First-principles data

monoclinic ScY3Si6N8O6 [Cm, No. 8]; SevenNet-0 (machine-learned potential); V/N: 11.9 Å³ per atom
NbAlB4 [Pmmm], -1.2% biaxial strain in the (100) plane; LDA; density of states within about 0.2 eV of the Fermi energy: 0.219 states/eV per atom
trigonal GaAl2P3 [P3m1, No. 156]; PBEsol; V/N: 20.6 Å³ per atom
cubic Zn3Ti [Pm-3m, No. 221], on the lattice of VZn3; PBEsol; elastic constant C44: 108.6 GPa; Voigt-Reuss-Hill Poisson ratio ν_VRH: 0.324; v_L (polycrystal): 5.660 km s⁻¹; transverse elastic wave velocity in the polycrystal: 2.891 km s⁻¹; Debye temperature from elastic constants: 406.5 K
Sm2Mn13Ni4C2 [C2/m]; PBE; V/N: 12.7 Å³ per atom
hexagonal AlMoTi2C2 [P63mc, No. 186], at 7.5 GPa; r²SCAN; V/N: 11.9 Å³ per atom
orthorhombic ordered Si0.5Ge0.5 [Pmma, No. 51], -3% biaxial strain in the (100) plane; LDA; total energy per atom referenced to zero strain: 23.47 meV/atom; average in-plane stress (σ_xx + σ_yy)/2 (tensile > 0): -6.066 GPa
Dy6Fe6As12P5 [I-43m]; PBE; V/N: 19.1 Å³ per atom